DFT results

non-crystalline HfO2 with 6.7 surface OH groups per square nanometer, reaction O-H* + SiMe3(NMe2) → O-SiMe3* + HNMe2 (SiMe3(NMe2) = (dimethylamino)trimethylsilane), surface cell area 1.19 nm² by optB88-vdW//r2SCAN+rVV10 (remark: not checked against measurements; one patch of a glass that a learned potential made) → reaction energy (from the separated reactants to the adsorbed products) -1.21 eV
SiCl4* → SiCl3* + Cl* on the Si-terminated (10-11) surface of hexagonal MoSi2 by optB88-vdW//rev-vdW-DF2 (remark: not checked against measurements) → reaction energy (each species adsorbed separately) -0.78 eV
non-crystalline SiO2 with 4.1 surface OH per nm², reaction O-H* + (O)2Sn(NMe2)2* → (O)3Sn(NMe2)* + HNMe2 (later ligand exchange; following O-H* + Sn(NMe2)4 → O-Sn(NMe2)3* + HNMe2 and then O-H* + O-Sn(NMe2)3* → (O)2Sn(NMe2)2* + HNMe2; the grafted Sn is bonded to two O of the surface), 1.45 nm² supercell by ωB97M-V//r2SCAN+rVV10 (remark: not checked against measurements; may be largely strain; one patch of a glass that a learned potential made) → reaction energy (to the separated products) 0.50 eV, reaction energy (to the adsorbed products, before desorption) -0.94 eV, desorption energy of the gaseous product 1.45 eV
amorphous Si3N4 with 4.3 NH2 and 4.3 NH per nm², reaction N-H* + Ru(chd)(CO)3 → N-Ru(CO)3(chd·H)* (Ru(chd)(CO)3 = tricarbonyl(1,3-cyclohexadiene)ruthenium), 1.16 nm² cell by ωB97M-V//r2SCAN+rVV10 (remark: not checked against measurements; its edge-sharing tetrahedra may be unusually reactive; one patch of a glass that a learned potential made; the slab has a lower form) → reaction energy (from the separated reactants to the adsorbed products) 0.53 eV
W(110) (clean surface), reaction HfCp(NMe2)3 → C11H22HfN3* + H* (by C-H scission; HfCp(NMe2)3 = (cyclopentadienyl)tris(dimethylamido)hafnium) at a full inhibitor layer of pyridine (bound by pyridine → C5H4N* + ½ H2; 4.7 per nm²), less one molecule per cell,, surface cell area 1.48 nm² by optB88-vdW//r2SCAN+rVV10 (remark: not checked against measurements; a product has no bond to the surface, and might desorb; the inhibitors move aside, over an unknown barrier) → reaction energy (from the separated reactants to the adsorbed products) -0.48 eV
CO2* -> CO* + O* on γ-TiAl(110) with Al termination by RPBE//rev-vdW-DF2 (remark: not checked against measurements) → reaction energy (each species adsorbed separately) -1.48 eV
Re(0001) bearing 3.8 terrace Cl per nm², etch step *ReO3 + *Cl → ReO3Cl(g) (the Re is an adatom, and takes Cl from the terrace), 1.05 nm² supercell by rev-vdW-DF2//r2SCAN+rVV10 (remark: not checked against measurements; other bonds change too) → reaction energy (to the separated products) 3.79 eV, reaction energy (to the adsorbed products, before desorption) 0.25 eV, desorption energy of the gaseous product 3.54 eV, desorption energy of the gaseous product (from its lowest adsorbed form found) 2.93 eV
reaction H2* + F* → HF* + H* on Ru(0001) precovered with 5.9 I per nm², supercell area of 1.02 nm² by optB88-vdW//rev-vdW-DF2 (remark: not checked against measurements) → reaction energy (each species adsorbed separately) 0.28 eV
the reaction CH3C(C)O* → CH3CO* + C* on Rh(111) by RPBE//rev-vdW-DF2 (remark: not checked against measurements) → reaction energy (each species adsorbed separately) -0.11 eV
clean GaN(10-10) surface, reaction Si (adatom) + Ga (top layer) → Si (top layer) + Ga (adatom) (an adatom's exchange into the top layer), 1.32 nm² supercell by HSE06-D3(BJ)//r2SCAN+rVV10 (remark: not checked against measurements) → reaction energy -1.62 eV
PSG with a 1:8 P:Si atomic ratio (modeled as Si32P4O74), reaction P-O + H2O → P-OH + H-O of one molecule with one P-O bond, local environment of one typical 1.57 Å bond: 4 O around the attacked P, 1 P and 1 Si around the departing O, with a 132° bond angle at the latter by rev-vdW-DF2 on r2SCAN+rVV10 geometries (remark: the same calculation in r2SCAN+rVV10 missed its lab check on reaction energies; the glass is a bond-switching model) → reaction energy (from the free gas and the empty glass, negative if favourable) 0.07 eV
reaction Ni(dmap)* → Ni(CH3N(CH3)CH2C(CH3)O)* + H* on Si-terminated NiSi2(111), dmap: 1-dimethylamino-2-propoxide by optB88-vdW//rev-vdW-DF2 (remark: this method puts whole depositions too far uphill) → reaction energy (each species adsorbed separately) 0.63 eV